DFT results

## ScGa3N4 (space group Cm)
r2SCAN results
magnetic moment: 0.0 μB per atom

## orthorhombic AlGd3O6 (space group Cmc21, #36)
r2SCAN results
remark: the magnetic order is undecided
magnetic moment: 0.7 μB per atom

## inverse trirutile Cr2O6W
r2SCAN+U+rVV10 results
magnetic moment: 0.0 μB per atom

## tetragonal Ge3Ta5 (space group I4/mcm, #140)
r2SCAN results
magnetic moment: 0.0 μB per atom

## orthorhombic AuCa (space group Cmcm, #63)
r2SCAN results
magnetic moment: 0.0 μB per atom

## orthorhombic Gd3NbO7 (space group Cmcm, #63)
r2SCAN results
remark: the magnetic order is undecided
magnetic moment: 0.6 μB per atom

## Cu3PO4 (space group P-3m1)
r2SCAN results
magnetic moment: 0.0 μB per atom

## tetragonal CrNbO4 (chromium orthoniobate) (space group I41md, #109)
r2SCAN+U results
magnetic moment: 0.0 μB per atom

## monoclinic LaN2 (space group C2/c, #15)
r2SCAN+rVV10 results
magnetic moment: 0.0 μB per atom

## Ba(H2Se)(SeH)2 (space group Pmc21)
r2SCAN+rVV10 results
magnetic moment: 0.0 μB per atom

## hexagonal P12Ru19Zr5 (space group P-62m, #189)
PBEsol results
magnetic moment: 0.0 μB per atom

## tetragonal FeLaSi (space group P4/nmm, #129)
r2SCAN results
magnetic moment: 0.0 μB per atom